Relaxed structures from a DFT study of H2O adsorbed on Ru(0001) precovered with 0.6 cymene per nm²

They can include metastable forms and reference structures, such as a clean host or a free molecule. Learned potentials proposed many of the starting structures, and made any amorphous part.

A slab (C10H16ORu100), relaxed in rev-vdW-DF2 with the first 50 atoms held:
127
Lattice="13.5531 0 0 -6.7765 11.7373 0 0 0 25" pbc="T T F"
Ru 0 1.565 6
Ru 2.711 1.565 6
Ru 5.421 1.565 6
Ru 8.132 1.565 6
Ru 10.842 1.565 6
Ru -1.355 3.912 6
Ru 1.355 3.912 6
Ru 4.066 3.912 6
Ru 6.777 3.912 6
Ru 9.487 3.912 6
Ru -2.711 6.26 6
Ru 0 6.26 6
Ru 2.711 6.26 6
Ru 5.421 6.26 6
Ru 8.132 6.26 6
Ru -4.066 8.607 6
Ru -1.355 8.607 6
Ru 1.355 8.607 6
Ru 4.066 8.607 6
Ru 6.776 8.607 6
Ru -5.421 10.955 6
Ru -2.711 10.955 6
Ru 0 10.955 6
Ru 2.711 10.955 6
Ru 5.421 10.955 6
Ru 1.355 0.782 8.138
Ru 4.066 0.782 8.138
Ru 6.777 0.782 8.138
Ru 9.487 0.782 8.138
Ru 12.198 0.782 8.138
Ru 0 3.13 8.138
Ru 2.711 3.13 8.138
Ru 5.421 3.13 8.138
Ru 8.132 3.13 8.138
Ru 10.843 3.13 8.138
Ru -1.355 5.477 8.138
Ru 1.355 5.477 8.138
Ru 4.066 5.477 8.138
Ru 6.777 5.477 8.138
Ru 9.487 5.477 8.138
Ru -2.711 7.825 8.138
Ru 0 7.825 8.138
Ru 2.711 7.825 8.138
Ru 5.421 7.825 8.138
Ru 8.132 7.825 8.138
Ru -4.066 10.172 8.138
Ru -1.355 10.172 8.138
Ru 1.355 10.172 8.138
Ru 4.066 10.172 8.138
Ru 6.777 10.172 8.138
Ru 2.709 10.958 10.249
Ru -0.002 1.566 10.283
Ru 2.707 1.566 10.28
Ru 5.416 1.57 10.293
Ru 8.13 1.567 10.281
Ru 10.838 1.561 10.28
Ru -1.36 3.915 10.275
Ru 1.353 3.915 10.272
Ru 4.067 3.914 10.269
Ru 6.772 3.915 10.275
Ru 9.481 3.914 10.269
Ru -2.712 6.259 10.273
Ru -0.005 6.26 10.274
Ru 2.709 6.262 10.284
Ru 5.423 6.264 10.279
Ru 8.135 6.261 10.271
Ru -4.067 8.606 10.27
Ru -1.359 8.613 10.271
Ru 1.359 8.608 10.274
Ru 4.061 8.608 10.276
Ru 6.774 8.608 10.264
Ru -5.421 10.952 10.27
Ru -2.711 10.953 10.28
Ru -0.004 10.954 10.276
Ru 5.418 10.957 10.273
Ru 1.334 0.78 12.332
Ru -0.007 3.129 12.338
Ru 2.693 3.156 12.33
Ru 5.415 3.167 12.331
Ru 8.132 3.175 12.333
Ru 10.851 3.167 12.332
Ru -1.353 5.479 12.341
Ru 1.354 5.482 12.339
Ru 4.07 5.477 12.343
Ru 6.777 5.478 12.341
Ru 9.487 5.478 12.341
Ru -2.71 7.826 12.342
Ru -0.029 7.806 12.332
Ru 5.454 7.793 12.33
Ru 8.137 7.823 12.338
Ru -1.382 10.132 12.331
Ru -4.071 10.151 12.335
Ru 6.828 10.161 12.331
Ru 4.047 0.788 12.369
Ru 6.743 0.806 12.354
Ru 9.489 0.818 12.377
Ru 12.239 0.8 12.356
Ru 2.712 7.777 12.353
Ru 4.116 10.146 12.416
Ru 1.334 10.159 12.358
H 6.401 0.828 14.295
C 2.834 9.502 14.41
C 4.134 11.571 14.412
C 9.694 0.617 14.544
C 1.596 10.258 14.505
C 4.125 10.133 14.557
C 1.645 11.701 14.614
H 11.849 0.351 14.681
O 3.808 0.838 14.687
H 3.196 1.608 14.709
H 2.773 8.434 14.682
H 3.219 0.053 14.761
H 9.801 1.625 14.944
H 7.996 2.751 14.861
H 0.742 9.731 14.93
H 5.279 8.358 15.022
H 6.222 9.871 15.032
C 7.197 0.714 15.119
C 5.241 9.431 15.283
C 7.477 2.13 15.615
H 6.526 2.636 15.838
H -0.802 10.743 15.786
C -0.336 11.651 16.193
H 5.097 9.512 16.376
H 8.087 2.113 16.532
H 5.638 0.533 16.613
H 0.352 11.362 17.003

A slab (C10H16ORu100), relaxed in rev-vdW-DF2 with the first 50 atoms held:
127
Lattice="13.5531 0 0 -6.7765 11.7373 0 0 0 25" pbc="T T F"
Ru 0 1.565 6
Ru 2.711 1.565 6
Ru 5.421 1.565 6
Ru 8.132 1.565 6
Ru 10.842 1.565 6
Ru -1.355 3.912 6
Ru 1.355 3.912 6
Ru 4.066 3.912 6
Ru 6.777 3.912 6
Ru 9.487 3.912 6
Ru -2.711 6.26 6
Ru 0 6.26 6
Ru 2.711 6.26 6
Ru 5.421 6.26 6
Ru 8.132 6.26 6
Ru -4.066 8.607 6
Ru -1.355 8.607 6
Ru 1.355 8.607 6
Ru 4.066 8.607 6
Ru 6.776 8.607 6
Ru -5.421 10.955 6
Ru -2.711 10.955 6
Ru 0 10.955 6
Ru 2.711 10.955 6
Ru 5.421 10.955 6
Ru 1.355 0.782 8.138
Ru 4.066 0.782 8.138
Ru 6.777 0.782 8.138
Ru 9.487 0.782 8.138
Ru 12.198 0.782 8.138
Ru 0 3.13 8.138
Ru 2.711 3.13 8.138
Ru 5.421 3.13 8.138
Ru 8.132 3.13 8.138
Ru 10.843 3.13 8.138
Ru -1.355 5.477 8.138
Ru 1.355 5.477 8.138
Ru 4.066 5.477 8.138
Ru 6.777 5.477 8.138
Ru 9.487 5.477 8.138
Ru -2.711 7.825 8.138
Ru 0 7.825 8.138
Ru 2.711 7.825 8.138
Ru 5.421 7.825 8.138
Ru 8.132 7.825 8.138
Ru -4.066 10.172 8.138
Ru -1.355 10.172 8.138
Ru 1.355 10.172 8.138
Ru 4.066 10.172 8.138
Ru 6.777 10.172 8.138
Ru 9.486 3.913 10.248
Ru -0.001 1.564 10.27
Ru 2.711 1.563 10.272
Ru 5.421 1.562 10.269
Ru 8.129 1.565 10.279
Ru 10.843 1.565 10.278
Ru -1.357 3.915 10.271
Ru 1.356 3.908 10.28
Ru 4.061 3.911 10.27
Ru 6.779 3.915 10.276
Ru -2.708 6.255 10.279
Ru 0 6.26 10.289
Ru 2.709 6.259 10.282
Ru 5.419 6.259 10.285
Ru 8.13 6.258 10.276
Ru -4.069 8.61 10.264
Ru -1.358 8.608 10.278
Ru 1.352 8.608 10.272
Ru 4.066 8.607 10.276
Ru 6.78 8.609 10.276
Ru -5.418 10.954 10.271
Ru -2.715 10.956 10.272
Ru -0.001 10.958 10.273
Ru 2.711 10.951 10.285
Ru 5.423 10.955 10.272
Ru 1.355 0.781 12.342
Ru 4.068 0.782 12.342
Ru 6.732 0.764 12.33
Ru 12.244 0.761 12.329
Ru 0.031 3.097 12.327
Ru 2.722 3.107 12.336
Ru 5.381 3.121 12.335
Ru -1.335 5.504 12.348
Ru 4.087 5.471 12.336
Ru -0.015 7.846 12.335
Ru 2.722 7.844 12.335
Ru 5.425 7.827 12.341
Ru -2.704 7.867 12.328
Ru 8.12 7.864 12.332
Ru 4.08 10.15 12.336
Ru -4.064 10.178 12.34
Ru -1.35 10.172 12.341
Ru 1.344 10.15 12.339
Ru 6.775 10.173 12.341
Ru 9.489 0.736 12.366
Ru 8.101 3.113 12.364
Ru 10.879 3.113 12.366
Ru 1.351 5.473 12.37
Ru 6.732 5.503 12.353
Ru 9.488 5.523 12.405
H 9.481 0.303 14.195
C 8.27 4.703 14.415
C 10.713 4.723 14.412
C 8.264 3.255 14.523
C 10.741 3.276 14.527
C 9.485 5.473 14.55
C 9.51 2.53 14.601
H -1.908 5.247 14.69
H 7.33 5.212 14.691
O 1.404 5.463 14.682
H 2.11 4.791 14.808
H 1.844 6.328 14.831
H 7.362 2.802 14.935
H 11.652 2.838 14.936
H -3.192 7.392 15.044
H 8.579 7.379 15.042
H 11.698 0.786 15.147
C 9.521 1.082 15.065
H 7.355 0.776 15.279
C 9.475 6.783 15.292
C 10.807 0.67 15.786
C 8.28 0.682 15.869
H 3.972 11.344 16.058
H 1.587 11.364 16.165
H 9.474 6.605 16.384
H 10.946 1.261 16.705
H 8.19 1.296 16.779

A slab (C10H16ORu100), relaxed in rev-vdW-DF2 with the first 50 atoms held:
127
Lattice="13.5531 0 0 -6.7765 11.7373 0 0 0 25" pbc="T T F"
Ru 0 1.565 6
Ru 2.711 1.565 6
Ru 5.421 1.565 6
Ru 8.132 1.565 6
Ru 10.842 1.565 6
Ru -1.355 3.912 6
Ru 1.355 3.912 6
Ru 4.066 3.912 6
Ru 6.777 3.912 6
Ru 9.487 3.912 6
Ru -2.711 6.26 6
Ru 0 6.26 6
Ru 2.711 6.26 6
Ru 5.421 6.26 6
Ru 8.132 6.26 6
Ru -4.066 8.607 6
Ru -1.355 8.607 6
Ru 1.355 8.607 6
Ru 4.066 8.607 6
Ru 6.776 8.607 6
Ru -5.421 10.955 6
Ru -2.711 10.955 6
Ru 0 10.955 6
Ru 2.711 10.955 6
Ru 5.421 10.955 6
Ru 1.355 0.782 8.138
Ru 4.066 0.782 8.138
Ru 6.777 0.782 8.138
Ru 9.487 0.782 8.138
Ru 12.198 0.782 8.138
Ru 0 3.13 8.138
Ru 2.711 3.13 8.138
Ru 5.421 3.13 8.138
Ru 8.132 3.13 8.138
Ru 10.843 3.13 8.138
Ru -1.355 5.477 8.138
Ru 1.355 5.477 8.138
Ru 4.066 5.477 8.138
Ru 6.777 5.477 8.138
Ru 9.487 5.477 8.138
Ru -2.711 7.825 8.138
Ru 0 7.825 8.138
Ru 2.711 7.825 8.138
Ru 5.421 7.825 8.138
Ru 8.132 7.825 8.138
Ru -4.066 10.172 8.138
Ru -1.355 10.172 8.138
Ru 1.355 10.172 8.138
Ru 4.066 10.172 8.138
Ru 6.777 10.172 8.138
Ru -0.003 10.957 10.248
Ru -0.003 1.565 10.274
Ru 2.704 1.569 10.284
Ru 5.422 1.568 10.28
Ru 8.132 1.561 10.275
Ru 10.84 1.565 10.285
Ru -1.358 3.915 10.269
Ru 1.354 3.915 10.285
Ru 4.065 3.915 10.268
Ru 6.772 3.913 10.269
Ru 9.484 3.913 10.276
Ru -2.714 6.259 10.275
Ru -0.004 6.26 10.288
Ru 2.714 6.264 10.282
Ru 5.423 6.261 10.271
Ru 8.13 6.262 10.274
Ru -4.072 8.611 10.267
Ru -1.351 8.61 10.281
Ru 1.352 8.607 10.27
Ru 4.063 8.607 10.267
Ru 6.777 8.605 10.271
Ru -5.424 10.953 10.271
Ru -2.715 10.953 10.277
Ru 2.708 10.959 10.276
Ru 5.42 10.951 10.278
Ru 1.33 0.784 12.335
Ru 12.198 0.778 12.341
Ru -0.012 3.112 12.335
Ru 2.713 3.135 12.332
Ru 10.839 3.131 12.343
Ru 5.418 3.174 12.334
Ru 8.137 3.165 12.332
Ru -1.38 5.484 12.335
Ru 4.088 5.473 12.337
Ru 6.775 5.475 12.342
Ru 9.487 5.475 12.341
Ru -2.74 7.799 12.33
Ru -0.013 7.796 12.348
Ru 2.76 7.811 12.324
Ru 5.427 7.822 12.338
Ru 8.131 7.823 12.342
Ru -4.107 10.148 12.331
Ru 4.107 10.161 12.33
Ru 6.778 10.172 12.341
Ru 4.021 0.807 12.36
Ru 6.778 0.813 12.364
Ru 9.53 0.805 12.354
Ru 1.357 5.481 12.371
Ru 1.398 10.144 12.413
Ru -1.388 10.151 12.368
H 3.7 1.015 14.223
C 0.127 9.448 14.409
C 1.295 11.594 14.417
C 6.808 0.567 14.518
C -1.152 10.128 14.533
C 1.378 10.157 14.555
C -1.206 11.562 14.61
H 8.973 0.43 14.692
O 1.367 5.442 14.689
H 0.133 8.378 14.685
H 0.66 4.774 14.825
H 2.211 4.949 14.8
H 6.852 1.572 14.939
H -1.977 9.541 14.936
H 2.622 8.454 15.043
H 3.486 10.014 15.038
H -3.813 10.513 15.031
C 4.303 0.518 15.085
C 2.528 9.525 15.291
H 5.111 2.529 15.452
C -3.501 11.317 15.719
H 2.369 0.146 15.974
C 4.574 1.73 15.984
H 3.615 2.152 16.321
H 2.377 9.611 16.383
H -3.101 10.862 16.639
H 5.156 1.436 16.872

A slab (C10H16ORu100), relaxed in rev-vdW-DF2 with the first 50 atoms held:
127
Lattice="13.5531 0 0 -6.7765 11.7373 0 0 0 25" pbc="T T F"
Ru 0 1.565 6
Ru 2.711 1.565 6
Ru 5.421 1.565 6
Ru 8.132 1.565 6
Ru 10.842 1.565 6
Ru -1.355 3.912 6
Ru 1.355 3.912 6
Ru 4.066 3.912 6
Ru 6.777 3.912 6
Ru 9.487 3.912 6
Ru -2.711 6.26 6
Ru 0 6.26 6
Ru 2.711 6.26 6
Ru 5.421 6.26 6
Ru 8.132 6.26 6
Ru -4.066 8.607 6
Ru -1.355 8.607 6
Ru 1.355 8.607 6
Ru 4.066 8.607 6
Ru 6.776 8.607 6
Ru -5.421 10.955 6
Ru -2.711 10.955 6
Ru 0 10.955 6
Ru 2.711 10.955 6
Ru 5.421 10.955 6
Ru 1.355 0.782 8.138
Ru 4.066 0.782 8.138
Ru 6.777 0.782 8.138
Ru 9.487 0.782 8.138
Ru 12.198 0.782 8.138
Ru 0 3.13 8.138
Ru 2.711 3.13 8.138
Ru 5.421 3.13 8.138
Ru 8.132 3.13 8.138
Ru 10.843 3.13 8.138
Ru -1.355 5.477 8.138
Ru 1.355 5.477 8.138
Ru 4.066 5.477 8.138
Ru 6.777 5.477 8.138
Ru 9.487 5.477 8.138
Ru -2.711 7.825 8.138
Ru 0 7.825 8.138
Ru 2.711 7.825 8.138
Ru 5.421 7.825 8.138
Ru 8.132 7.825 8.138
Ru -4.066 10.172 8.138
Ru -1.355 10.172 8.138
Ru 1.355 10.172 8.138
Ru 4.066 10.172 8.138
Ru 6.777 10.172 8.138
Ru -1.357 3.913 10.248
Ru 0.002 1.563 10.28
Ru 2.707 1.563 10.272
Ru 5.42 1.565 10.28
Ru 8.13 1.561 10.27
Ru 10.84 1.566 10.278
Ru 1.354 3.916 10.278
Ru 4.066 3.91 10.27
Ru 6.773 3.91 10.276
Ru 9.489 3.916 10.276
Ru -2.713 6.257 10.276
Ru 0 6.256 10.275
Ru 2.712 6.26 10.284
Ru 5.421 6.26 10.273
Ru 8.13 6.259 10.283
Ru -4.064 8.61 10.28
Ru -1.356 8.61 10.265
Ru 1.352 8.607 10.278
Ru 4.064 8.608 10.277
Ru 6.777 8.607 10.277
Ru 5.42 10.949 10.284
Ru -5.421 10.956 10.267
Ru -2.709 10.955 10.277
Ru -0.005 10.957 10.265
Ru 2.711 10.956 10.273
Ru 1.379 0.756 12.323
Ru 6.798 0.782 12.336
Ru 9.442 0.762 12.329
Ru 2.741 3.138 12.326
Ru 5.431 3.147 12.336
Ru 8.095 3.119 12.333
Ru 4.064 5.468 12.342
Ru 6.78 5.471 12.34
Ru 2.705 7.829 12.34
Ru 5.423 7.823 12.34
Ru 8.136 7.828 12.34
Ru -2.721 7.864 12.331
Ru 0.008 7.868 12.331
Ru -4.078 10.156 12.336
Ru -1.343 10.157 12.333
Ru 1.355 10.174 12.343
Ru 4.052 10.153 12.337
Ru 6.793 10.152 12.337
Ru 12.2 0.734 12.368
Ru 4.059 0.785 12.376
Ru 0.034 3.114 12.363
Ru 10.811 3.114 12.365
Ru -1.354 5.522 12.403
Ru 1.402 5.501 12.355
Ru 9.441 5.504 12.354
H 12.194 0.292 14.194
C -2.576 4.697 14.412
C -0.132 4.708 14.412
C -0.109 3.261 14.524
C 10.967 3.25 14.524
C -1.357 5.464 14.546
C -1.344 2.521 14.6
O 4.139 0.756 14.686
H 0.801 5.229 14.688
H 10.04 5.21 14.689
H 4.928 1.326 14.815
H -2.313 11.575 14.813
H 0.8 2.82 14.934
H 10.063 2.801 14.934
H -2.256 7.369 15.05
C 12.216 1.073 15.064
H -0.473 7.375 15.052
H 0.839 0.774 15.177
H 10.048 0.768 15.247
C -1.362 6.769 15.297
C -0.061 0.664 15.804
C 10.964 0.669 15.85
H 4.265 11.349 16.14
H 6.651 11.34 16.084
H -1.363 6.584 16.387
H 0.068 1.261 16.721
H 10.862 1.278 16.762
